* cubic Y2O3 [Ia-3], N on O's site next to N on O's site, charge +3, spin 1/2, about C1 symmetry, nucleus: Y with 5 O at 2.13 to 2.29 Å and 1 N at 2.58 Å, 2.58 Å from the atom with the most spin: DD-PBE0 on HSE06 geometries net spin within the atom's Voronoi cell 0.014 electrons
* a shorted capacitor of polar (Pca21) Hf0.5Zr0.5O2 (001) between Ti-ended TiN(111) electrodes, 8 cation planes thick, ordered alloy, rock-salt TiN strained to fit the film, abrupt single-domain model, polarization counted from cubic fluorite, with Ta in place of all the outermost cations and 1/2 O added for each outermost cation at its top interface, polarized away from the top interface: RPBE on r2SCAN+rVV10 geometries (remark: not checked against measurements; the film became distorted at an interface; the reference film became distorted at an interface) top-interface n-type SBH change from its stoichiometric value 0.34 eV
* (110) surface of silicon with every outermost atom terminated by a single fluorine atom, etch step (*Si)(*SiF)SiF2 + F2(g) → (*Si)SiF3 + *SiF2 (F2 breaking the Si-Si chain bond; once the site has reacted with 1 F2), 1.25 nm² supercell: r2SCAN+rVV10 (remark: its k-points omit Γ, so the gap may be too wide) highest occupied orbital energy of the initial slab on the absolute vacuum scale -7.08 eV, lowest unoccupied orbital energy of the initial slab on the absolute vacuum scale -5.07 eV
* the reaction MoO2(acac)2* → MoO2(CH3C(O)CC(CH3)O)(acac)* + H* on Mo(110) precovered with 4.6 NH per nm², 1.75 nm² cell, acac: acetylacetonate: harmonic transition-state theory on optB88-vdW//rev-vdW-DF2 (remark: the same calculation in rev-vdW-DF2 missed its lab check on clean surfaces' barriers; may be too fast, as any rise to the separated fragments isn't counted) base-10 logarithm of the forward reaction rate constant in s⁻¹ at 200 °C 7.0, base-10 logarithm of the forward reaction rate constant in s⁻¹ at 300 °C 8.1, base-10 logarithm of the forward reaction rate constant in s⁻¹ at 400 °C 8.9, common logarithm of the reaction probability per surface collision from the gas phase at 300 °C, layer blocking not included 0.0
* bilayer of PtSSe (S-Pt-Se from the bottom) on PtSSe (Se-Pt-S from the bottom) in AcB CaB stacking, registry given bottom first, anions in caps: rev-vdW-DF2 with spin-orbit coupling (remark: not checked against measurements) valence band edge vs. the vacuum level above the top surface (at 0.25 of the way along Γ→K) -5.156 eV, fraction of the VBM state localized on layer 1 from the bottom 45 %, fraction of the VBM state localized on layer 2 from the bottom 55 %, conduction band edge position Ec relative to the upper vacuum level, at 0.50 of the way from the zone center to M -4.577 eV, fraction of the CBM probability density in layer 1 from the bottom 64 %, fraction of the CBM probability density in layer 2 from the bottom 36 %
* hydroxylated wurtzite ZnO(10-10), with 3.0 terminal OH, 3.0 bridging OH and 3.0 H2O per nm², Zr atom (in Cl3Zr; bonded to 3 Cl, and to 3 O of the surface) of the adsorbed product of the step O-H* + ZrCl4 → O-ZrCl3* + HCl, coverage 0.75 per nm²: r2SCAN ΔSCF on r2SCAN+rVV10 geometries (remark: not checked against measurements; the product may have lower forms; less sure, as electrons probably drifted into a level that the hole pulls down; less sure for a transition metal in a compound) Zr 3d5/2 CLS relative to Zr coordinated to 4 Cl in an isolated ZrCl₄ molecule -2.47 eV, Zr 3d5/2 BE shift due to final-state effects, referenced to Zr with 4 bonded Cl neighbors in ZrCl₄ vapor -1.17 eV
* theta-aluminium oxide [#12], nearest-neighbor Ga_Al–F_O pair, charge 0, spin 1/2, on the Al site with 4 O at a mean 1.77 Å and the O site with 3 Al at a mean 1.83 Å, about Cs symmetry, nucleus: O with 3 Al at 1.76 to 1.88 Å, 3.19 Å from the atom with the most spin, mean of 2 alike: DFT-HSE06 (remark: this charge is never the stable one) p-projected spin magnetization within the atom's PAW sphere 0.009 electrons
* Al diffusion along the (11-23)[1-100] symmetric tilt grain boundary in hcp Ru: DFT-r2SCAN (remark: this method missed its lab check) E(substitutional Al) − E(most stable Al state there) 0.00 eV, relative stability of the Al_Ru–V_Ru pair (energy above the most stable Al state there) 1.57 eV, relative energy of the Al interstitial or interstitialcy, referenced to the most stable Al state there 1.69 eV
* the reaction Rh(acac)(CO)2* → Rh(CH3C(O)CHC(CH2)O)(CO)2* + H* on Rh(211) precovered with 11.2 B per nm², 1.78 nm² cell, acac: acetylacetonate: RPBE//rev-vdW-DF2 transition-state energy referenced to the vapour-phase reactant -0.29 eV
* slab of Al₀.₂₅Ga₀.₇₅N with Si₃N₄-covered polar faces, N dangling bond (backed by three Ga) (charge -1; 1.0 Å into the Al0.25Ga0.75N from the interface at the N face (000-1) of Al0.25Ga0.75N; nearest its centre are N at 0.0 Å, Ga at 1.8 Å and Ga at 1.8 Å) in a stack: PBEsol on HSE06 geometries (remark: atoms' shifts narrowly missed their lab check; one small model of the interface) defect-induced N 1s XPS binding energy shift in the initial-state approximation for the one atom of the higher-valued of 2 types located 3.1 Å from the center of the defect -0.42 eV, initial-state N 1s core-electron binding energy shift (ΔCEBE) induced by the defect on one atom lying 3.2 Å from its centre, the lower in value of 2 classes at that radius -0.54 eV, mean initial-state N 1s core-electron binding energy shift (ΔCEBE) induced by the defect on 4 atoms lying 3.2 Å from its centre, the higher in value of 2 classes at that radius -0.44 eV, defect-induced initial-state N 1s CLS of a single atom at 3.3 Å from the centre of the defect -0.48 eV
* gaseous B(tBu)Cl2, name: (tert-butyl)dichloroborane: G0W0@ωB97X-D3(BJ)//ωB97X-D3(BJ) ionisation energy of occupied level 1, counted from the highest, degenerate levels grouped 10.9 eV, ionisation energy of occupied level 2, counted from the highest, degenerate levels grouped 11.5 eV, ionisation energy of occupied level 3, counted from the highest, degenerate levels grouped 12.0 eV, ionisation energy of occupied level 4, counted from the highest, degenerate levels grouped 12.1 eV, ionisation energy of occupied level 5, counted from the highest, degenerate levels grouped 13.0 eV, ionisation energy of occupied level 6, counted from the highest, degenerate levels grouped 13.4 eV
* bare NiO(100), etch step CH2F2(g) → CH2F (on 1 Ni and 1 O) + F (on 1 Ni) (CH2F2 breaking its C-F bond), 1.38 nm² cell: r2SCAN+rVV10 (remark: no Hubbard U) change in zero-point energy from the adsorbed state to the transition state -0.09 eV, ZPE correction to ETS (referenced to separated reactants) -0.04 eV, change in zero-point energy on adsorption, before reaction 0.04 eV, zero-point vibrational energy correction to the reaction energy, separated reactants to product 0.03 eV